Simulation summary

Q: What does PBEsol give for LiSc4Ir2 in R-3m, rhombohedral?
A: The elastic constant C33 is 140.8 GPa, the elastic constant C44 is 40.24 GPa, the Poisson's ratio (Hill average) is 0.373, the longitudinal speed of sound in a polycrystal is 4.479 km/s, the transverse speed of sound in a polycrystal is 2.014 km/s and the elastic Debye temperature is 255.3 K.

Q: What does HSE06 give for CaAgZnSi2 in I-4m2, tetragonal?
A: The elastic constant C33 is 154.6 GPa, the elastic constant C44 is 57.58 GPa, the Poisson's ratio (Hill average) is 0.236, the longitudinal speed of sound in a polycrystal is 5.475 km/s, the transverse speed of sound in a polycrystal is 3.219 km/s and the elastic Debye temperature is 400.4 K.

Q: What does r2SCAN give for NbNi2Al5 in I4/mmm?
A: The elastic constant C33 is 245.8 GPa, the elastic constant C44 is 114.0 GPa, the Poisson's ratio (Hill average) is 0.232, the longitudinal speed of sound in a polycrystal is 7.321 km/s, the transverse speed of sound in a polycrystal is 4.327 km/s and the elastic Debye temperature is 595.1 K.

Task: estimate the PBEsol+U result for RbNiO6I in P312, trigonal.
Answer: elastic constant C33 62.74 GPa, elastic constant C44 14.89 GPa, Poisson's ratio (Hill average) 0.285, longitudinal speed of sound in a polycrystal 4.660 km/s, transverse speed of sound in a polycrystal 2.556 km/s and elastic Debye temperature 344.2 K